First-principles data

## silicon (No. 227), Na_i at the interstitial-type Frank partial, Burgers vector 1/3⟨111⟩, line along ⟨110⟩, fault plane (111), core structure: 5/7 ring, with every atom fourfold, one defect per 15.4 Å of line
HSE06 on r2SCAN geometries results
remark: the same calculation in r2SCAN missed its lab check
binding energy to the dislocation (positive if they attract, Fermi level 0.19 eV above the valence band): 1.09 eV
binding energy to the dislocation (positive if they attract, Fermi level 0.8 eV above the valence band): 1.09 eV

## InP (F-43m), Ti on In's site at the In core of the 90° Shockley partial, Burgers vector 1/6⟨112⟩, line along ⟨110⟩, glide plane (111), core structure: glide set, with the double-period reconstruction, one defect per 16.7 Å of line
r2SCAN meta-GGA results
remark: this method missed its lab check in Si; includes the potential of a charged line, which depends on the cell
binding energy to the dislocation (positive if they attract, Fermi level 0.54 eV above the valence band): 0.61 eV
binding energy to the dislocation (positive if they attract, Fermi level 1.03 eV above the valence band): 0.24 eV

## silicon carbide (No. 216), Ge_Si at the Si core of the Lomer edge dislocation, Burgers vector 1/2⟨110⟩, line along ⟨110⟩, glide plane (001), core structure: 5/7 ring, one defect per 12.3 Å of line
HSE06 on r2SCAN geometries results
remark: the same calculation in r2SCAN missed its lab check in Si; the crystal between the cell's cores is strongly sheared
binding energy to the dislocation (positive if they attract, Fermi level 0.34 eV above the valence band): 0.44 eV
binding energy to the dislocation (positive if they attract, Fermi level 2.18 eV above the valence band): 0.44 eV